Computed values

Al2ScYC2O2 (space group #166) was studied in DFT-HSE06, where its calculated minimum direct energy gap equals 2.67 eV and its calculated energy gap including spin-orbit interaction equals 1.41 eV.
Within HSEsol, CdMg2Se3 (space group #36) is found to have a calculated minimum direct energy gap of 2.88 eV, a calculated energy gap including spin-orbit interaction of 2.75 eV, a theoretical density of 4.15 g/cm3 and an E_compound − E_competing phases of 17 meV atom⁻¹.
RbPO3 (space group #14) was studied in DFT-HSE06, where its calculated minimum direct energy gap equals 7.15 eV.
ordered ZnSiAs0.5P1.5 (space group #5) was studied in DFT-HSE06, where its calculated minimum direct energy gap equals 1.87 eV.